DFT results

We ran r2SCAN meta-GGA on benitoite-type BaO₉Si₃Zr and found that its electron density-of-states effective mass is 3.9 m0, its conduction-band effective DOS at 300 K is 1.9e+20 cm⁻³, its energy separation to the next conduction band is 0.14 eV, its hole effective mass m_h* is 3.1 m0, its valence band DOS mass is 7.2 m0 and its hole effective density of states (Nv) at 300 K is 4.8e+20 cm⁻³. We ran r2SCAN meta-GGA on the Sc-Ta-Ru compound Sc₅TaRu₆ [Cmmm] and found that its plasma energy is 6.05 eV, its v_F,rms is 6.29 ×10⁵ m/s, its ρλ is 9.13 ×10⁻¹⁶ Ω m², its lowest Drude plasma frequency is 5.94 eV, its largest intraband plasma frequency is 6.20 eV and its ρλ product along the best axis is 8.94 ×10⁻¹⁶ Ω m².